First-principles data

Co2Fe2NiPd3 (P2/m), +1.6% isotropic strain within the (001) plane / PW91 / net spin moment: 1.4 μB per atom
B2Cr2Rh (Pnnm) / DFT-PBE / net spin moment: 0.0 μB per atom
MoSe6Sn2 (C2/m), fixed MoSn2S6 cell / DFT (LDA) / net spin moment: 0.0 μB per atom
CsMn4O8 (I4/m) / PBE+U / net spin moment: 1.0 μB per atom
LaMn2Li3 (P6/mmm), +2.4% uniaxial strain along [1-100], other dimensions held / DFT-PBEsol / net spin moment: 0.0 μB per atom
SrV2As2 (P-3m1), on the lattice of SrMn2As2 / DFT-PBEsol / net spin moment: 0.0 μB per atom
manganese disulfide (MnS2) (Pnnm), uniaxial strain ε = +0.75% along [100] / DFT-PBEsol / net spin moment: 0.0 μB per atom
F6MnNaV (P4_2nm), +1% (001) biaxial strain, out-of-plane dimension fixed / DFT (LDA) / net spin moment: 0.8 μB per atom
Co6NiPt (P4/mmm) / DFT-PBEsol / net spin moment: 1.4 μB per atom
cubic GaMn3 (Fm-3m), (110)-layered antiferromagnetic order / DFT (LDA) / net spin moment: 0.0 μB per atom [measured: GaMn3 (cubic D0_3, Fm-3m): saturation moment per atom 0.133 μB (film, 300 K, on V-buffered MgO, possible atomic disorder)]
CoFe7 (Cmmm), +3.6% [010]/[001] shear strain / DFT-PBE / net spin moment: 2.3 μB per atom
AlCo4Si4 (P4/mmm) / DFT-PBE / net spin moment: 0.0 μB per atom
half-Heusler MnNiSb / DFT-PBEsol / net spin moment: 1.3 μB per atom [measured: saturation moment per atom 1.33 μB (C1_b half-Heusler)]
iron(III) tantalate (FeTaO4) (F222), uniaxial strain ε = +1.6% along [100] / DFT-PBEsol / net spin moment: 0.0 μB per atom
nickel phosphorus triselenide (NiPSe3) (R3), +1.5% isotropic strain within the (0001) plane / TASK / net spin moment: 0.0 μB per atom
copper iron selenide (CuFeSe2) (P3m1) / DFT-PBEsol / net spin moment: 0.9 μB per atom
Mn2O9Sr3W (P6_3mc) / DFT (r2SCAN) / net spin moment: 0.5 μB per atom
LaO6Ti2Y (Pm), fixed LaYSc2O6 cell / DFT-PBE / net spin moment: 0.2 μB per atom
AgF7FeZn2 (Imma) / DFT (r2SCAN) / net spin moment: 0.0 μB per atom
Co3Pd (Cmmm) / PW91 / net spin moment: 1.4 μB per atom
MnGa2S4, sheet, +0.75% biaxial strain in its plane / DFT-PBE / net spin moment: 0.6 μB per atom
AsClMn2 (P4mm) / rev-vdW-DF2 (remark: not the ground state) / net spin moment: 0.7 μB per atom
CdNi8O16Zn3 (P-4m2) / PBE+U / net spin moment: 0.3 μB per atom
Mn2NiO6V (P2_1/m) / DFT (r2SCAN) / net spin moment: 0.7 μB per atom